DFT results

DFT-r2SCAN run on inverse perovskite Ca3SnN finished: mean Bader effective charge QB of Ca = 1.37 e, mean Bader effective charge QB of Sn = -2.09 e, mean Bader effective charge QB of N = -2.01 e
DFT-r2SCAN run on monoclinic Li2PtO3 in C2/m finished: mean Bader effective charge QB of Li = 0.91 e, mean Bader effective charge QB of Pt = 1.53 e, mean Bader effective charge QB of O = -1.12 e
DFT-r2SCAN run on orthorhombic RhCuGa6 in Cmmm finished: mean Bader effective charge QB of Rh = -0.93 e, mean Bader effective charge QB of Cu = -0.20 e, mean Bader effective charge QB of Ga = 0.19 e
DFT-r2SCAN run on La2TiPdAs2O2 in P-4m2 finished: mean Bader effective charge QB of La = 2.02 e, mean Bader effective charge QB of Ti = 1.48 e, mean Bader effective charge QB of Pd = -0.55 e, mean Bader effective charge QB of As = -1.13 e, mean Bader effective charge QB of O = -1.35 e
DFT-r2SCAN run on rhombohedral BaAu6Ga in R-3m finished: mean Bader effective charge QB of Ba = 1.45 e, mean Bader effective charge QB of Au = -0.38 e, mean Bader effective charge QB of Ga = 0.82 e
DFT-r2SCAN run on YPd9Ga2 in P4/mmm finished: mean Bader effective charge QB of Y = 1.73 e, mean Bader effective charge QB of Pd = -0.34 e, mean Bader effective charge QB of Ga = 0.68 e
DFT-r2SCAN run on tetragonal RaPaO2N in P4/mmm finished: mean Bader effective charge QB of Ra = 1.58 e, mean Bader effective charge QB of Pa = 2.74 e, mean Bader effective charge QB of O = -1.35 e, mean Bader effective charge QB of N = -1.62 e
r2SCAN+rVV10 run on rhombohedral HgP2 in R3m finished: mean Bader effective charge QB of Hg = 0.03 e, mean Bader effective charge QB of P = -0.01 e
DFT-r2SCAN run on orthorhombic FrKHfO3 in Cmcm finished: mean Bader effective charge QB of Fr = 0.84 e, mean Bader effective charge QB of K = 0.83 e, mean Bader effective charge QB of Hf = 2.54 e, mean Bader effective charge QB of O = -1.40 e
DFT-r2SCAN run on hexagonal Pd6Ge2S in P-62m finished: mean Bader effective charge QB of Pd = -0.07 e, mean Bader effective charge QB of Ge = 0.47 e, mean Bader effective charge QB of S = -0.50 e
DFT-r2SCAN run on tetragonal BaMg2Ir2 in I4/mmm finished: mean Bader effective charge QB of Ba = 1.22 e, mean Bader effective charge QB of Mg = 1.50 e, mean Bader effective charge QB of Ir = -2.11 e
DFT-r2SCAN run on tetragonal MnNi2Pt in P4/mmm finished: mean Bader effective charge QB of Mn = 0.87 e, mean Bader effective charge QB of Ni = 0.05 e, mean Bader effective charge QB of Pt = -0.96 e
DFT-r2SCAN run on Y2AsSe in I41/amd finished: mean Bader effective charge QB of Y = 1.77 e, mean Bader effective charge QB of As = -1.98 e, mean Bader effective charge QB of Se = -1.56 e
r2SCAN+U+rVV10 run on monoclinic TlCuScBr6 in C2 finished: mean Bader effective charge QB of Tl = 0.73 e, mean Bader effective charge QB of Cu = 0.83 e, mean Bader effective charge QB of Sc = 1.92 e, mean Bader effective charge QB of Br = -0.58 e
DFT-r2SCAN run on rhombohedral LaHf2Co9 in R-3m finished: mean Bader effective charge QB of La = 1.30 e, mean Bader effective charge QB of Hf = 1.47 e, mean Bader effective charge QB of Co = -0.47 e
DFT-r2SCAN run on tetragonal LaNiRuP2 in I-4m2 finished: mean Bader effective charge QB of La = 1.51 e, mean Bader effective charge QB of Ni = 0.12 e, mean Bader effective charge QB of Ru = -0.15 e, mean Bader effective charge QB of P = -0.74 e
r2SCAN+rVV10 run on RbBiCl14 in P1 finished: mean Bader effective charge QB of Rb = 0.90 e, mean Bader effective charge QB of Bi = 1.71 e, mean Bader effective charge QB of Cl = -0.19 e
DFT-r2SCAN run on orthorhombic Mg2Rh5Si3 in Cmc21 finished: mean Bader effective charge QB of Mg = 1.64 e, mean Bader effective charge QB of Rh = -1.05 e, mean Bader effective charge QB of Si = 0.67 e
DFT-r2SCAN run on Tm4Mn4Sn7 in I4/mmm finished: mean Bader effective charge QB of Tm = 1.46 e, mean Bader effective charge QB of Mn = 0.35 e, mean Bader effective charge QB of Sn = -1.03 e
DFT-r2SCAN run on orthorhombic BaSr2Zn4 in Immm finished: mean Bader effective charge QB of Ba = 1.15 e, mean Bader effective charge QB of Sr = 1.23 e, mean Bader effective charge QB of Zn = -0.90 e
r2SCAN+U run on monoclinic NiCrO4 in C2/m finished: mean Bader effective charge QB of Ni = 1.45 e, mean Bader effective charge QB of Cr = 2.22 e, mean Bader effective charge QB of O = -0.92 e
r2SCAN+rVV10 run on C14H15BrO in P21 finished: mean Bader effective charge QB of C = 0.04 e, mean Bader effective charge QB of H = 0.04 e, mean Bader effective charge QB of O = -1.21 e, mean Bader effective charge QB of Br = -0.07 e
DFT-r2SCAN run on monoclinic Na3Tl(PO4)2 in C2/m finished: mean Bader effective charge QB of Na = 0.89 e, mean Bader effective charge QB of Tl = 1.78 e, mean Bader effective charge QB of P = 3.85 e, mean Bader effective charge QB of O = -1.52 e
r2SCAN+rVV10 run on Cs2CeY2S6 in C2/m finished: mean Bader effective charge QB of Cs = 0.82 e, mean Bader effective charge QB of Ce = 1.98 e, mean Bader effective charge QB of Y = 2.03 e, mean Bader effective charge QB of S = -1.28 e
DFT-r2SCAN run on Nb4MoFe in P4/mmm finished: mean Bader effective charge QB of Nb = 0.34 e, mean Bader effective charge QB of Mo = -0.60 e, mean Bader effective charge QB of Fe = -0.77 e
DFT-r2SCAN run on La2Ru3Si5 in P4/mnc finished: mean Bader effective charge QB of La = 1.44 e, mean Bader effective charge QB of Ru = -0.88 e, mean Bader effective charge QB of Si = -0.05 e
DFT-r2SCAN run on Pu2C3-type Ce2C3 finished: mean Bader effective charge QB of Ce = 1.60 e, mean Bader effective charge QB of C = -1.07 e
DFT-r2SCAN run on orthorhombic Y2Co3Ge4 in Cmce finished: mean Bader effective charge QB of Y = 1.62 e, mean Bader effective charge QB of Co = -0.30 e, mean Bader effective charge QB of Ge = -0.59 e
DFT-r2SCAN run on orthorhombic Zr2Rh5Ir in Pbam finished: mean Bader effective charge QB of Zr = 1.77 e, mean Bader effective charge QB of Rh = -0.54 e, mean Bader effective charge QB of Ir = -0.82 e
r2SCAN+rVV10 run on rhombohedral Mn3PSe8 in R-3m finished: mean Bader effective charge QB of Mn = 1.13 e, mean Bader effective charge QB of P = 0.52 e, mean Bader effective charge QB of Se = -0.49 e
r2SCAN+rVV10 run on monoclinic Nd7S6Cl9 in P2/c finished: mean Bader effective charge QB of Nd = 2.06 e, mean Bader effective charge QB of S = -1.25 e, mean Bader effective charge QB of Cl = -0.77 e
r2SCAN+rVV10 run on TlRuO3 in R-3 finished: mean Bader effective charge QB of Tl = 0.81 e, mean Bader effective charge QB of Ru = 2.08 e, mean Bader effective charge QB of O = -0.97 e